Simulation summary

When alpha-diplatinum silicide is calculated with rev-vdW-DF2, the shortest Pt-Pt interatomic distance is 2.797 angstrom and the shortest Pt-Si interatomic distance is 2.483 angstrom.